Q: What does r²SCAN+rVV10 give for the etch step (*O)2SiF2 + H2O(g) → (*O)SiF2(OH) + *OH (H2O breaking the Si-O back bond; once the site has reacted with 1 HF) on a-SiO₂ with 4.1 F atoms/nm² (at the Si that starts bonded to F at 1.56, F at 1.57, O at 1.60 and O at 1.60 Å, whose 1.60 Å bond breaks, 1.45 nm² cell) (remark: one patch of a glass that a learned potential made; one site of one small amorphous model; the surface is metastable, as it has a lower form; charges from the smooth valence density)?
A: The total Bader charge of the atoms that came from the gas (at the transition state) is -0.03 e and the total Bader charge of the atoms that came from the gas (with the products adsorbed) is -0.06 e.

Q: What does r²SCAN+rVV10 give for the etch step *TiF + HF(g) → *TiF-F + H (on 1 O), where F is shared with Ti (HF splitting its H-F bond) on fluorinated anatase TiO₂(101) with 5.2 terminal and 5.2 bridging F per nm² (at a site with one Ti that starts bonded to O at 1.86, O at 1.93, O at 1.93, O at 1.96, O at 2.00 and F at 1.98 Å, 1.16 nm² cell) (remark: charges from the smooth valence density)?
A: The total Bader charge of the atoms that came from the gas (at the transition state) is -0.02 e.

Q: What does r²SCAN+rVV10 give for the etch step SF4(g) → F (on 2 Ga) + SF3 (on 1 O) (SF4 breaking its S-F bond) on bare β-Ga₂O₃(010) slab (1.37 nm² cell) (remark: the surface is metastable, as it has a lower form; charges from the smooth valence density)?
A: The total Bader charge of the atoms that came from the gas (with the products adsorbed) is -0.22 e.

Q: What does r²SCAN+rVV10 give for the etch step CF3I(g) → CF3 (on 2 Mg and 1 O) + I (on 2 Mg), with the surface's Mg-O parted (CF3I breaking its C-I bond) on bare MgO(100) (1.41 nm² cell) (remark: charges from the smooth valence density)?
A: The total Bader charge of the atoms that came from the gas (at the transition state) is -0.45 e and the total Bader charge of the atoms that came from the gas (with the products adsorbed) is -0.37 e.

Q: What does r²SCAN+rVV10 give for the etch step CH2F2(g) → CH2F (on 1 La and 1 O) + F (on 3 La), with the surface's La-O formed (CH2F2 breaking its C-F bond) on hexagonal La₂O₃(0001) surface, bare (1.20 nm² cell) (remark: charges from the smooth valence density)?
A: The total Bader charge of the atoms that came from the gas (at the transition state) is -0.23 e and the total Bader charge of the atoms that came from the gas (with the products adsorbed) is -0.30 e.

Q: What does r²SCAN+rVV10 give for the etch step *GaCl2 + Cl2(g) → *GaCl2-Cl + Cl (on 1 As), where Cl is shared with Ga (Cl2 splitting its Cl-Cl bond; once the site has reacted with 2 Cl2) on bare GaAs(110) (1.35 nm² cell) (remark: the molecule first splits at other atoms; the saddle covers only a later part of the step; charges from the smooth valence density)?
A: The total Bader charge of the atoms that came from the gas (at the transition state) is -1.05 e.

Q: What does r²SCAN+rVV10 give for the etch step CH2F2(g) → CH2F (on 1 N) + F (on 1 Si), with the surface's N-Si parted (CH2F2 breaking its C-F bond) on bare β-Si₃N₄(101̄0) slab (1.32 nm² cell) (remark: charges from the smooth valence density)?
A: The total Bader charge of the atoms that came from the gas (at the transition state) is -0.04 e and the total Bader charge of the atoms that came from the gas (with the products adsorbed) is -0.44 e.